Relaxed structures from a DFT study of C on Si's site next to Mg on Si's site in SiC (P63mc)

They can include metastable forms and reference structures, such as a clean host or a free molecule. Learned potentials proposed many of the starting structures, and made any amorphous part.

A periodic cell (C201MgSi198, charge -2), relaxed in r2SCAN:
400
Lattice="15.3893 0 0 -7.6947 13.3275 0 0 0 20.1545" pbc="T T T"
Si 0.002 0 0
Si 3.078 0 0
Si 6.154 0 -0.001
Si 9.232 0 -0.002
Si 12.311 0.001 0
Si -1.54 2.666 0.002
Si 1.54 2.664 0.001
Si 4.616 2.664 0.002
Si 7.694 2.665 0.002
Si 10.772 2.666 0.001
Si -3.078 5.332 -0.001
Si -0.001 5.332 0
Si 3.078 5.331 0
Si 6.156 5.331 0.001
Si 9.234 5.332 0.001
Si -4.617 7.997 0.001
Si -1.54 7.997 -0.002
Si 1.538 7.997 0
Si 4.617 7.997 0.001
Si 7.696 7.997 0.002
Si -6.154 10.663 0
Si -3.079 10.663 -0.001
Si 3.077 10.662 -0.001
Si 6.157 10.662 0
C 0.001 -0.001 1.889
C 3.078 0 1.888
C 6.155 -0.001 1.888
C 9.233 0 1.888
C 12.311 0 1.888
C -1.54 2.666 1.89
C 1.54 2.665 1.89
C 4.616 2.664 1.892
C 7.694 2.665 1.891
C 10.772 2.666 1.89
C -3.078 5.332 1.89
C -0.001 5.333 1.889
C 3.078 5.333 1.887
C 6.157 5.332 1.89
C 9.234 5.332 1.891
C -4.616 7.996 1.889
C -1.539 7.996 1.887
C 1.538 7.998 1.89
C 4.617 7.997 1.889
C 7.696 7.997 1.892
C -6.155 10.663 1.889
C -3.078 10.662 1.888
C 0.001 10.662 1.885
C 3.077 10.662 1.889
C 6.157 10.662 1.888
Si 0 1.777 2.523
Si 3.078 1.773 2.53
Si 6.155 1.775 2.527
Si 9.233 1.777 2.523
Si 12.312 1.777 2.523
Si -1.539 4.443 2.523
Si 1.539 4.444 2.521
Si 4.617 4.443 2.522
Si 7.695 4.442 2.525
Si 10.773 4.443 2.523
Si -3.078 7.11 2.525
Si -0.001 7.11 2.524
Si 3.078 7.109 2.522
Si 6.157 7.109 2.524
Si 9.236 7.109 2.527
Si -4.617 9.774 2.523
Si -1.537 9.773 2.519
Si 1.538 9.775 2.524
Si 4.618 9.775 2.523
Si 7.697 9.775 2.526
Si -6.153 12.439 2.529
Si -3.08 12.441 2.526
Si -0.001 12.438 2.522
Si 3.077 12.439 2.522
Si 6.156 12.439 2.521
C 0 1.778 4.413
C 3.078 1.771 4.422
C 6.156 1.773 4.419
C 9.233 1.776 4.417
C 12.312 1.777 4.416
C -1.539 4.443 4.417
C 1.539 4.447 4.411
C 4.617 4.446 4.411
C 7.695 4.442 4.419
C 10.773 4.443 4.418
C -3.077 7.11 4.42
C -0.002 7.111 4.419
C 3.078 7.111 4.415
C 6.158 7.11 4.416
C 9.238 7.11 4.423
C -4.616 9.773 4.414
C -1.535 9.772 4.408
C 1.537 9.776 4.419
C 4.618 9.775 4.417
C 7.698 9.776 4.419
C -6.153 12.439 4.42
C -3.08 12.439 4.415
C 0.001 12.436 4.413
C 3.078 12.439 4.414
C 6.154 12.438 4.41
Si 12.312 -0.001 5.042
Si -1.536 2.664 5.045
Si 1.541 2.668 5.043
Si 4.615 2.667 5.044
Si 7.691 2.662 5.048
Si 10.772 2.664 5.043
Si -3.077 5.332 5.044
Si 0.001 5.333 5.044
Si 3.078 5.332 5.042
Si 6.155 5.332 5.043
Si 9.234 5.332 5.047
Si 1.538 7.999 5.044
Si 4.618 7.998 5.043
Si 7.697 8 5.046
Si -3.074 10.662 5.033
Si -0.005 10.664 5.05
Si 3.078 10.664 5.044
Si 6.159 10.665 5.046
Si 1.537 13.326 5.043
Si 7.694 13.325 5.043
Si -4.611 8.004 5.055
Si -1.541 8.002 5.05
Si -6.149 10.666 5.057
Si -4.616 13.32 5.081
Si -1.54 13.318 5.051
C 12.309 0 6.926
C -1.538 2.665 6.931
C 1.539 2.677 6.913
C 4.616 2.676 6.913
C 7.692 2.66 6.935
C 10.772 2.665 6.93
C -3.077 5.333 6.929
C -0.003 5.337 6.929
C 3.078 5.336 6.927
C 6.157 5.334 6.928
C 9.236 5.333 6.934
C -4.607 8.007 6.947
C -1.544 8.004 6.941
C 1.539 7.999 6.929
C 4.619 7.999 6.929
C 7.697 7.997 6.93
C -6.144 10.662 6.938
C -3.065 10.654 6.892
C -0.009 10.663 6.942
C 3.077 10.664 6.931
C 6.161 10.665 6.932
C -1.536 13.308 6.928
C 1.538 13.325 6.926
C 7.688 13.323 6.912
C -4.613 13.314 6.97
Si 1.521 0.899 7.582
Si 4.635 0.901 7.586
Si 7.686 0.873 7.569
Si 10.77 0.884 7.561
Si 13.854 0.883 7.567
Si 0.004 3.557 7.567
Si 3.077 3.55 7.559
Si 6.149 3.554 7.568
Si 9.231 3.551 7.564
Si 12.313 3.554 7.562
Si -1.541 6.229 7.563
Si 1.539 6.221 7.561
Si 4.617 6.221 7.561
Si 7.694 6.222 7.563
Si 10.777 6.228 7.565
Si -3.073 8.925 7.595
Si 0 8.886 7.567
Si 3.079 8.887 7.561
Si 6.16 8.888 7.562
Si 9.235 8.891 7.578
Si -4.568 11.502 7.629
Si -1.576 11.531 7.588
Si 1.53 11.55 7.563
Si 4.621 11.552 7.562
Si 7.715 11.557 7.563
C 1.379 0.983 9.389
C 4.774 0.99 9.389
C 7.704 0.851 9.459
C 10.765 0.884 9.455
C 13.815 0.883 9.459
C -0.019 3.596 9.459
C 3.076 3.559 9.451
C 6.167 3.586 9.459
C 9.232 3.553 9.457
C 12.306 3.559 9.456
C 1.538 6.226 9.455
C 4.617 6.226 9.455
C 7.695 6.221 9.456
C 10.787 6.243 9.456
C -1.556 6.251 9.455
C 0.008 8.881 9.459
C 3.079 8.886 9.455
C 6.158 8.887 9.456
C 9.213 8.855 9.465
C -3.05 9.036 9.525
C -4.422 11.247 9.462
C -1.708 11.443 9.511
C 1.508 11.545 9.456
C 4.62 11.549 9.456
C 7.747 11.553 9.453
Mg -4.607 13.284 10.036
Si 0.007 0.024 10.062
Si 12.301 0.001 10.077
Si -1.538 2.666 10.072
Si 1.521 2.657 10.061
Si 4.631 2.655 10.061
Si 7.68 2.65 10.071
Si 10.77 2.663 10.075
Si -3.078 5.339 10.076
Si 3.077 5.324 10.073
Si 6.161 5.337 10.077
Si 9.237 5.34 10.075
Si -0.013 5.353 10.077
Si -4.602 8.04 10.08
Si -1.545 8.032 10.086
Si 1.541 7.998 10.078
Si 4.619 8.001 10.076
Si 7.694 7.99 10.08
Si -6.062 10.639 10.072
C -3.092 10.611 10.053
Si -0.058 10.654 10.079
Si 3.068 10.662 10.075
Si 6.188 10.67 10.073
Si -1.588 13.307 10.066
Si 1.535 13.322 10.077
C -3.081 10.651 11.761
C 15.387 0.001 11.967
C -1.54 2.666 11.967
C 1.537 2.669 11.966
C 4.613 2.667 11.966
C 7.69 2.661 11.965
C 10.77 2.664 11.967
C -3.078 5.331 11.967
C -0.002 5.337 11.969
C 3.077 5.332 11.967
C 6.154 5.334 11.969
C 9.233 5.331 11.966
C -1.534 7.993 11.97
C 1.541 7.997 11.968
C 4.617 7.998 11.968
C 7.691 7.995 11.971
C 10.771 7.993 11.966
C -6.155 10.66 11.968
C -0.001 10.661 11.964
C 3.076 10.662 11.966
C 6.16 10.664 11.965
C -1.544 13.325 11.962
C 1.538 13.324 11.969
C 4.612 13.326 11.97
C 3.069 0.002 12.136
Si -4.602 9.788 12.542
Si -1.564 9.786 12.54
Si -3.105 12.43 12.543
Si 0.007 1.773 12.59
Si 3.076 1.755 12.601
Si 6.141 1.769 12.586
Si 9.228 1.774 12.591
Si 12.313 1.776 12.593
Si -1.538 4.441 12.592
Si 1.538 4.435 12.59
Si 4.615 4.433 12.591
Si 7.691 4.439 12.59
Si 10.772 4.442 12.592
Si -3.078 7.11 12.589
Si 0 7.11 12.596
Si 3.078 7.106 12.594
Si 6.156 7.108 12.597
Si 9.233 7.111 12.591
Si 1.534 9.775 12.591
Si 4.62 9.777 12.59
Si 7.705 9.778 12.589
Si -6.139 12.45 12.601
Si -0.013 12.441 12.585
Si 3.075 12.44 12.596
Si 6.163 12.445 12.591
C 0.001 1.777 14.496
C 3.077 1.798 14.513
C 6.151 1.774 14.492
C 9.232 1.777 14.492
C 12.311 1.777 14.493
C -1.539 4.442 14.492
C 1.537 4.446 14.493
C 4.617 4.445 14.494
C 7.694 4.441 14.491
C 10.772 4.442 14.491
C -3.078 7.106 14.487
C 0 7.11 14.494
C 3.078 7.109 14.493
C 6.155 7.108 14.495
C 9.234 7.109 14.491
C -4.604 9.782 14.464
C -1.552 9.778 14.46
C 1.537 9.774 14.49
C 4.616 9.774 14.491
C 7.694 9.77 14.491
C -6.178 12.428 14.512
C -3.062 12.412 14.479
C 0.002 12.439 14.486
C 3.076 12.439 14.494
C 6.151 12.439 14.493
Si 12.311 -0.001 15.112
Si -1.536 2.663 15.112
Si 1.542 2.667 15.117
Si 4.612 2.667 15.117
Si 7.688 2.662 15.11
Si 10.771 2.664 15.111
Si -3.078 5.331 15.11
Si 0.001 5.332 15.112
Si 3.077 5.33 15.111
Si 6.154 5.33 15.112
Si 9.232 5.332 15.111
Si -4.614 8.005 15.098
Si -1.542 8.003 15.098
Si 1.538 7.998 15.112
Si 4.616 7.997 15.112
Si 7.695 7.998 15.111
Si -6.154 10.663 15.105
Si -3.075 10.663 15.107
Si -0.009 10.663 15.096
Si 3.076 10.662 15.111
Si 6.158 10.663 15.11
Si -4.616 13.322 15.077
Si -1.545 13.317 15.102
Si 1.536 13.326 15.11
Si 7.693 13.324 15.117
C 6.155 -0.001 17.001
C 9.232 0 17.003
C 12.31 0.001 17.006
C 15.386 0.002 17.011
C -1.54 2.666 17.006
C 1.535 2.668 17.011
C 4.62 2.668 17.011
C 7.694 2.666 17.004
C 10.771 2.666 17.004
C -3.079 5.332 17.003
C -0.001 5.332 17.005
C 3.077 5.331 17.006
C 6.156 5.331 17.006
C 9.233 5.331 17.004
C -4.617 7.999 16.997
C -1.54 8 16.996
C 1.539 7.997 17.004
C 4.617 7.997 17.005
C 7.695 7.996 17.005
C -6.153 10.656 17.003
C -3.078 10.658 17.003
C -0.004 10.66 16.995
C 3.077 10.661 17.004
C 6.156 10.662 17.004
C -4.615 13.325 16.992
Si 1.542 0.886 17.629
Si 4.614 0.886 17.628
Si 7.691 0.888 17.631
Si 10.771 0.888 17.633
Si 13.85 0.889 17.637
Si -0.001 3.554 17.637
Si 3.078 3.553 17.635
Si 6.155 3.553 17.637
Si 9.232 3.554 17.633
Si 12.311 3.554 17.633
Si -1.54 6.222 17.629
Si 1.538 6.219 17.633
Si 4.617 6.219 17.634
Si 7.694 6.22 17.634
Si 10.772 6.222 17.629
Si -3.079 8.886 17.631
Si -0.002 8.886 17.629
Si 3.077 8.885 17.634
Si 6.157 8.885 17.634
Si 9.235 8.885 17.633
Si 1.536 11.55 17.628
Si 7.698 11.55 17.631
Si -4.616 11.552 17.627
Si -1.542 11.55 17.629
Si 4.617 11.551 17.633
C 1.54 0.888 19.529
C 4.616 0.888 19.529
C 7.694 0.889 19.53
C 10.771 0.889 19.53
C 13.849 0.889 19.534
C -0.001 3.555 19.534
C 3.078 3.555 19.533
C 6.156 3.555 19.534
C 9.233 3.555 19.532
C 12.31 3.555 19.531
C -1.54 6.221 19.528
C 1.538 6.22 19.531
C 4.617 6.22 19.531
C 7.695 6.22 19.532
C 10.772 6.22 19.529
C -3.078 8.884 19.529
C -0.001 8.885 19.527
C 3.078 8.885 19.531
C 6.156 8.885 19.531
C 9.234 8.884 19.531
C 7.695 11.55 19.53
C -4.617 11.551 19.528
C -1.539 11.55 19.528
C 1.538 11.55 19.527
C 4.617 11.55 19.531
Si -0.001 10.662 20.152
